Calculated properties

Within PBEsol+DMFT, neutral Vac<sub>Mo</sub> in W<sub>2</sub>MoSe<sub>2</sub>Te<sub>4</sub> in P3m1, trigonal (36-atom cell) is found to have a highest long-lived on-site d-electron moment in the paramagnetic (PM) phase of 0.153 μ_B and a maximum instantaneous local moment of a d shell of 1.799 μ_B. Within PBEsol+DMFT, the (110) Rh<sub>3</sub>CoGa<sub>4</sub> surface in P4/mmm, tetragonal (6.3 Å film) is found to have a highest long-lived on-site d-electron moment in the paramagnetic (PM) phase of 0.493 μ_B, a maximum instantaneous local moment of a d shell of 1.498 μ_B and a quasiparticle mass enhancement of 1.457. Within PBEsol+DMFT, the (110) MoPt<sub>2</sub>Ag surface in P4/mmm, tetragonal (3.9 Å film) is found to have a highest long-lived on-site d-electron moment in the paramagnetic (PM) phase of 0.216 μ_B, a maximum instantaneous local moment of a d shell of 1.814 μ_B and a quasiparticle mass enhancement of 1.089. Within PBEsol+DMFT, D019 WCo<sub>3</sub> is found to have a highest long-lived on-site d-electron moment in the paramagnetic (PM) phase of 0.205 μ_B and a maximum instantaneous local moment of a d shell of 1.453 μ_B. Within PBEsol+DMFT, Na<sub>2</sub>MnSnO<sub>4</sub> in P2/m, monoclinic is found to have a highest long-lived on-site d-electron moment in the paramagnetic (PM) phase of 4.842 μ_B and a maximum instantaneous local moment of a d shell of 4.857 μ_B. Within PBEsol+DMFT, V substituting for As in Cu3AsS4 in P-43m (1 in 4) is found to have a highest long-lived on-site d-electron moment in the paramagnetic (PM) phase of 0.068 μ_B and a maximum instantaneous local moment of a d shell of 1.823 μ_B. Zr<sub>10</sub>MnSb<sub>5</sub> in C2, monoclinic was studied in PBEsol+DMFT, where its highest long-lived on-site d-electron moment in the paramagnetic (PM) phase equals 2.554 μ_B and its maximum instantaneous local moment of a d shell equals 3.062 μ_B. Within PBEsol+DMFT, Hf<sub>3</sub>VN in Cmcm, orthorhombic is found to have a highest long-lived on-site d-electron moment in the paramagnetic (PM) phase of 1.093 μ_B, a maximum instantaneous local moment of a d shell of 2.168 μ_B and a quasiparticle mass enhancement of 1.621. Hf2CrB6 in P6/mmm was studied in PBEsol+DMFT, where its highest long-lived on-site d-electron moment in the paramagnetic (PM) phase equals 1.366 μ_B, its maximum instantaneous local moment of a d shell equals 2.317 μ_B and its quasiparticle mass enhancement equals 2.799. Mo<sub>3</sub>GaSe<sub>3</sub> in P6<sub>3</sub>/m, hexagonal was studied in PBEsol+DMFT, where its highest long-lived on-site d-electron moment in the paramagnetic (PM) phase equals 0.000 μ_B and its maximum instantaneous local moment of a d shell equals 1.713 μ_B. Within PBEsol+DMFT, Cu<sub>Zn</sub> in Ca<sub>3</sub>ZnMnO<sub>6</sub> in R-3c, rhombohedral (1 in 4) (remark: not the ground state) is found to have a highest long-lived on-site d-electron moment in the paramagnetic (PM) phase of 2.944 μ_B and a maximum instantaneous local moment of a d shell of 3.146 μ_B. Within PBEsol+DMFT, Ti<sub>2</sub>TaMoCo<sub>12</sub> in Fmm2, orthorhombic is found to have a highest long-lived on-site d-electron moment in the paramagnetic (PM) phase of 0.512 μ_B, a maximum instantaneous local moment of a d shell of 1.785 μ_B and a quasiparticle mass enhancement of 1.758.